| formula | space group | system | method | remark | result |
|---|---|---|---|---|---|
| wolframite-type GaTaO4 | - | point defect Ga_Ta | r2SCAN with HSE06 band edges | further charges may be stable | unpaired-spin count for q = +3 1; unpaired-spin count for q = +2 0.00; unpaired-spin count for q = -1 1; unpaired-spin count for q = -2 0.00 |
| O3-NaRhO2 | R-3m | O vacancy | r2SCAN with HSE06 band edges | - | unpaired-spin count for q = 0 0.00; unpaired-spin count for q = -1 1; unpaired-spin count for q = -2 2 |
| Ni2V2O7 | C2/m | (110) slab, terminated by O over O and Ni | r2SCAN+U | - | displacement of surface oxygen atoms away from the middle of the slab 0.08 angstrom |
| TiNb3O6 | R-3 | (11-20) slab, terminated by O over O (out of NbO2), NbO (out of NbO2) and NbO | r2SCAN+U | - | directionally averaged tensile surface stress -0.4 N/m |
| Sc3PtSi3 | Pnma | dilute point defect B_Si | r2SCAN | - | heat of solution ΔH_sol at the solubility limit 0.64 eV; solute-induced volume change -9.1 Å³ per solute atom |
| primitive tetragonal YRh4B4 | - | (101) slab, terminated by a half-occupied layer of Y over B | r2SCAN | - | displacement of surface yttrium atoms away from the middle of the slab -0.16 angstrom |
| Ca2IrGa | R3m | - | r2SCAN+rVV10 | - | bulk interlayer spacing 7.21 angstrom; minimum interlayer atom–atom distance 4.24 angstrom |
| Ruddlesden-Popper Ba2SnO4 | - | point defect N_O, Wyck. 4c, x/a = 0, y/b = 0.5, z/c = 0 | r2SCAN with HSE06 band edges | - | 0–0 transition energy for hole capture starting from charge state -1 2.30 eV; lattice relaxation energy for hole capture by the -1 charge state 0.84 eV; mean phonon energy E_ph for capture of a hole by the -1 charge state 45 meV; lower-bound estimate of the Huang–Rhys parameter S for hole trapping in charge state -1 18.5; classical barrier height E_b for nonradiative h⁺ capture at q = -1 0.64 eV; emission peak energy for radiative hole capture in charge state -1 1.46 eV |